DFT results

formula & system & theory & remark & result \\
\hline
pristine ruthenium (0001) substrate & Si atom (bonded to 2 F, and to 3 Ru of the surface) of intact adsorbed SiF2, adsorbate coverage of 0.99 per nm² & r2SCAN+rVV10 & - & length of the shortest silicon–fluorine bond 1.59 angstrom; maximum Si–F bond length 1.62 angstrom; shortest Si–Ru bond length to the surface 2.36 angstrom; maximum bond length r_max(Si–Ru_surf) 2.83 angstrom; height above the topmost non-hydrogen atom of the adsorbate-free surface 1.9 angstrom \\
pristine tungsten (110) substrate & Si atom (in F3Si; bonded to 3 F, and to W of the surface) of reacted SiF4 (split into F3Si (on W) and F (on W)), adsorbate coverage of 0.88 per nm² & r2SCAN+rVV10 & other products may be lower & length of the shortest silicon–fluorine bond 1.58 angstrom; maximum Si–F bond length 1.66 angstrom; Si–W bond length to the surface 2.48 angstrom; height above the topmost non-hydrogen atom of the adsorbate-free surface 2.2 angstrom \\